Calculations on AuAlSi₂As₄ [#82] (temperature: 300) with Boltzmann equation in PET-MAD, on a structure that the potential relaxed and DFT didn't yield a maximum directional lattice thermal conductivity κ_lat at T = 300 K (BTE with MLIP force constants) of 3.69 W m⁻¹ K⁻¹, a lattice thermal conductivity along the least conductive direction at 300 K (BTE, machine-learned potential) of 2.80 W m⁻¹ K⁻¹, a ratio of largest to smallest principal lattice thermal conductivity at 300 K from the phonon Boltzmann equation with a machine-learnt potential of 1.31, an isotropic average of κ_l at 300 K in the absence of isotopic disorder (MLFF-based Boltzmann transport calculation) of 3.41 W m⁻¹ K⁻¹, a coherence fraction κ_C/κ_L at 300 K (MLIP, BTE) of 3.13 % and a fraction of the scattering of heat-carrying phonons arising from four-phonon (4ph) processes at 300 K in a Boltzmann transport calculation with a machine learning interatomic potential (MLIP) of 15.3 %.
With Boltzmann equation in PET-MAD, on a structure that the potential relaxed and DFT didn't, we obtain for Lu₂Cu₆In₃GaO₁₂ [#162] (temperature: 300, grain: 50) a maximum directional lattice thermal conductivity κ_lat at T = 300 K (BTE with MLIP force constants) of 12.10 W m⁻¹ K⁻¹, a lattice thermal conductivity along the least conductive direction at 300 K (BTE, machine-learned potential) of 8.51 W m⁻¹ K⁻¹, a ratio of largest to smallest principal lattice thermal conductivity at 300 K from the phonon Boltzmann equation with a machine-learnt potential of 1.42, an isotropic average of κ_l at 300 K in the absence of isotopic disorder (MLFF-based Boltzmann transport calculation) of 11.01 W m⁻¹ K⁻¹, an average phonon linewidth-to-frequency ratio at 300 K from the Boltzmann transport equation with a machine-learned interatomic potential of 1.62 % and a coherence fraction κ_C/κ_L at 300 K (MLIP, BTE) of 3.65 %.